Calculations on a Ti substitutional on vanadium (Ti_V) in VCa2O3 (C2/m) (1 out of 8) with HSE06 yield a unit-cell parameter a of 5.681 Å, a b of 3.290 Å, a lattice parameter c of 7.891 Å, a mean dopant–neighbour distance over the 6 closest atoms of 2.228 Å and a volume change per atom of 0.232 %. With r²SCAN, we obtain for a W substitutional on Cr (W_Cr) in Cr2MnSrO8 (P-3) (1 out of 6) (remark: not the ground state; doubtful) a ΔE_sub of -1.63 eV. Calculations on a Cu substitutional on Be (Cu_Be) in BeFr2Se2 (Ibam) (1 out of 6) with r²SCAN yield a unit-cell parameter a of 7.553 Å, a b of 14.59 Å, a lattice parameter c of 6.413 Å, a mean dopant–neighbour distance over the 4 closest atoms of 2.460 Å and a volume change per atom of 1.056 %. Calculations on Cs4Ca2Cl4IBr3 (Amm2) with AM05 (remark: doubtful) yield a hole effective mass (harmonic mean over directions) of 1.838 m_e. Calculations on the Sn2CaTe3(10-10) surface (P-3m1) (film 3.9 angstroms in thickness) with HSE06 yield a calculated smallest valence-to-conduction band gap at the same k-point of 0.935 eV. Calculations on the Pt3Rh(11-20) surface (R-3m) (film 6.9 angstroms in thickness) with r2SCAN+SOC yield a vacuum work function of 4.95 eV. With SCAN+rVV10, we obtain for the Rh2Si(0 1 0) surface (Pnma) (film 7.8 angstroms in thickness) a DOS within ~0.2 eV of EF of 0.797 states/eV per atom. With r²SCAN, we obtain for a P substitutional on Te (P_Te) in FeHf6Te2 (P31m) (1 out of 6) a ΔE_sub of -1.39 eV.